DFT results

r²SCAN+SOC predicts that trigonal Ge7Si3Sn2 (space group P3m1) (+4.5% shear, axes [1-100] and [11-20]) has a strain-induced change in total energy of 7.492 meV/atom and a shear stress τ of 2.212 GPa.
HSE03 predicts that triclinic F6K3Zn (space group P-1) (remark: without LO-TO splitting) has an ω_max(Γ) of 513 cm^-1.
r²SCAN predicts that cubic AlOSc3 (space group Pm-3m) has an electronic DOS in a window of about ±0.4 eV centered on the Fermi energy of 0.654 states/eV per atom.
HISS gives hexagonal Ag2AlGaZr2 (space group P-6m2) an electronic DOS in a window of about ±0.2 eV centered on the Fermi energy of 0.638 states/eV per atom.
rVV10 predicts that trigonal F6InSbV (space group P3) (-1% biaxial strain parallel to (0001)) has a maximum site-projected spin moment of 2.280 μ_B, a strain-induced change in total energy of 0.799 meV/atom and a ⟨σ_∥⟩ (tension positive) of -0.746 GPa.
HSE06 predicts that orthorhombic CdS2Sn (space group Pmmm) has a calculated bandgap energy of 0.00 eV.
SCAN gives NbNiCuAl (space group F-43m) (on the lattice of ZrNiCuAl) a net spin moment of 0.00 μ_B/atom.
PBEsol predicts that cubic GeN8Si5 (space group F-43m) has a frequency of the lowest Γ-point optical mode (negative values denote imaginary frequencies) of 282.7 cm^-1, a Tr(κ_L)/3 at 300 K of 80.92 W/m-K and an average κ_L at 300 K (isotopically pure) of 86.40 W/m-K.